First-principles data

A surface O atom (bonded to 3 Hf, and to Hf of the adsorbate; 1.2 Å below the adsorbate-free surface's top heavy atom) beside the adsorbed product of the step O-H* + Hf(OtBu)4 → O-Hf(OtBu)3* + tBuOH on hydroxylated monoclinic HfO2(-111), with 2.3 terminal OH and 2.3 bridging OH per nm² (coverage 0.76 per nm²) was studied in r²SCAN+rVV10 (remark: the product may have lower forms), where its shortest O–Hf bond equals 2.19 Å, its longest O-Hf bond distance equals 2.32 Å and its O–Hf bond length to the adsorbate equals 2.16 Å. Within PBE0-D3(BJ), the gas-phase reaction TeH(SH) → Te + H2S (remark: not checked against measurements; the products need a change of spin) is found to have a one-step activation enthalpy at 298 K of 130.9 kJ/mol and a single-step entropy of activation, ΔS‡, at 298 K and 1 bar of -4 J/(mol K). Within r²SCAN ΔSCF on r²SCAN+rVV10 geometries, an O atom (in C9H17HfN2O3; bonded to O and C; accepting an H bond from O) of the adsorbed product of the step O-Hf(C5H5)(NMe2)2* + O3 → O-Hf(NMe2)2(C5H5O3)* (earlier: HfCp(NMe2)3 binds at O-H and loses NMe2 as HNMe2) on α-cristobalite SiO2 (101) with silanol number α_OH = 4.9 nm⁻² (single silanols) (surface coverage 0.61 nm⁻²) (remark: not checked against measurements; the product may have lower forms; less sure, as electrons probably drifted into a level that the hole pulls down) is found to have an O 1s BE shift (reference: O attached to O in O3 vapor) of -2.60 eV and a core-hole screening component of the O 1s XPS shift relative to O-bonded O in gaseous O3 of -1.88 eV. AlMe2(OiPr) adsorbed on bare monoclinic ZrO2(-111) (molecularly adsorbed at 0.75 per nm²) was studied in RPBE-D3//r²SCAN+rVV10 (remark: not checked against measurements; counts from the monomer, though the vapour can be largely dimers), where its adsorption energy, negative when adsorption is favourable equals -2.79 eV. Within optB88-vdW//rev-vdW-DF2, the decomposition of surface-bound CH3C to surface-bound CH2C and hydrogen adatom on Ir(111) (remark: not checked against measurements) is found to have a ΔE_rxn (species adsorbed separately) of 0.26 eV. Within B2GP-PLYP-D3(BJ)//ωB97X-D3(BJ), the gas-phase dissociative electron attachment e⁻ + InMe2F → InMeF⁻ + CH3 (remark: not checked against measurements) is found to have a thermochemical threshold E_th(0 K) of 0.69 eV. The recoil ejection of Cl from the surface of Cl-modified H-Si(111) (originally one H on each top Si, 5.2 Cl/nm² in place of H) (outermost Cl atom with 1 Cl-Si bond to the surface, 4.949 eV recoil along the outward surface normal, 1.15 nm² cell, 0 K, single trajectory) was studied in r²SCAN molecular dynamics, where its maximum attractive force on the departing Cl atom equals 2.76 eV/Å, its height gained by the chlorine atom at the force maximum equals 0.51 Å, its ejection angle from the surface normal as the Cl clears the surface equals 1 °, its E_∥ of Cl as it clears the surface equals 0.00 eV, its kinetic energy of the substrate when Cl clears the surface equals 0.21 eV and its displacement of the most displaced slab atom as the chlorine atom clears the surface equals 0.41 Å. A surface N atom (bonded to 3 Al, and to W of the adsorbate; 0.1 Å above the adsorbate-free surface's top heavy atom) beside intact adsorbed WF6 on bare AlN(10-10) surface (surface coverage 1.08 nm⁻²) was studied in r²SCAN on r²SCAN+rVV10 geometries (remark: partly dissociated, with a bond stretched by over 18%; at best metastable, as a reacted form is lower; less sure, as electrons probably drifted into a level that the hole pulls down), where its net Bader charge of the core-ionized nitrogen atom, core-hole charge included equals -1.48 e. Within PBE0-D3(BJ)//ωB97X-D3(BJ), an intermediate of the gas-phase ligand exchange Rh(hfac)(CO)2 + AlH3 → RhH(CO)2 + AlH2(hfac) (singlet, with both the old and the new bonds; hfac: hexafluoroacetylacetonate) (remark: not checked against measurements) is found to have an enthalpy relative to the separated reactants at 298 K of -132.6 kJ/mol. Within r²SCAN ΔSCF, a phosphorus substitutional on carbon (P_C) in 4H-SiC (4H polytype, charge +1, on the C site with 4 Si at 1.89 Å, atom: P with 4 Si at 2.14 to 2.15 Å, part of the defect) (remark: such values missed their lab check, which had only other elements) is found to have a ΔE_B(P 2p) relative to P_Si (q = +1) of -3.04 eV, a P 2p initial-state CLS vs. P_Si (q = +1) of -2.96 eV and a P 2p XPS shift due to final-state effects (referenced to phosphorus substituting for silicon in the +1 charge state) of -0.08 eV. The reaction [C2H5O]* + Ru(PhEt)(Et-chd) → [C2H5O]Ru(PhEt)* + Et-chd (Ru(PhEt)(Et-chd) = (1-ethyl-1,4-cyclohexadiene)(ethylbenzene)ruthenium) at a full inhibitor layer of ethanol (bound by EtOH → C2H5O* + ½ H2; 5.7 per nm²), less one molecule per cell, on bare Ru(0001) (1.57 nm² cell) was studied in optB88-vdW//r²SCAN+rVV10 (remark: not checked against measurements; a spectator ligand has slipped on or left its metal), where its E(separated products) − E(separated reactants) equals -0.43 eV. Within hybrid DFT (HSE06), a vacancy of Ge in zinc-blende SiGe (F-43m) (an ordered alloy, charge -3, spin 1/2, about C2v symmetry, nucleus: Si with 4 Ge at 2.41 to 2.46 Å, 4.39 Å from the atom with the most spin, mean of 2 alike) (remark: a lower, rearranged state exists; the state is in doubt; the isotropic part lacks core polarization) is found to have a ²⁹Si principal hyperfine coupling constant (smallest in magnitude) of -35.1 MHz, an intermediate-magnitude principal value of the ²⁹Si hyperfine tensor of -36.2 MHz and a largest-magnitude principal value of the ²⁹Si hyperfine tensor of -50.9 MHz. An H atom (of a hydroxyl; nearest O at 0.977 and 2.00 Å; its O has In at 2.18 Å (which has 5 O), In at 2.30 Å (5 O), In at 2.35 Å (6 O)) at interstitial H (charge +1; as a hydroxyl; nearest metals In at 2.6 Å, In at 2.6 Å, In at 2.7 Å, Ga at 2.8 Å and Ga at 2.8 Å) in low-density a-InGaZnO4 model with ρ = 5.53 g·cm⁻³ was studied in DFT (r2SCAN) (remark: such values missed their lab check, which had only other elements; a learned potential made the glass; includes a lasting rearrangement of the glass), where its ²H quadrupole coupling C_Q (eQV_zz/h) equals 0.257 MHz and its η_Q equals 0.06. Within scalar-relativistic ωB97M-V, the isolated neutral N–P diatomic system (lowest-lying state found, central collision (b = 0), energy in the centre-of-mass frame) (remark: not checked against measurements) is found to have a distance of closest approach at 1000 eV of 0.3116 Å and a distance of closest approach at 3000 eV of 0.1813 Å. Within DFT (r2SCAN), an O atom (bonded to 3 Ga; 2.66 Å from the defect) at interstitial H (charge +1; as a hydroxyl; nearest metals Ga at 2.3 Å, Ga at 2.5 Å, Ga at 2.5 Å, In at 2.6 Å and Zn at 3.0 Å) in amorphous In-Ga-Zn-O (In:Ga:Zn = 2:2:1) (remark: such values missed their lab check; a learned potential made the glass) is found to have a ¹⁷O C_Q of 5.51 MHz and a η_Q of 0.44. the GeH(GeH3)2-H + H2O2 reaction (Ge–H oxidation, aqueous, Ge cluster model) (one-step oxidation pathway at c_etchant = 1 M, model with 3 additional explicit H₂O) was studied in LC-ωPBE-D3(BJ)/SMD//B3LYP-D4 (remark: this method missed its lab check; the change with temperature is unreliable; B3LYP-D4 and ωB97M-V disagree, so the saddle may be misplaced; ωB97M-V's barriers for Ge and SiGe are far above those from measured etch rates), where its log10 of the Eyring rate constant per bond (s⁻¹) at 80 °C and 1 M etchant equals -15.4.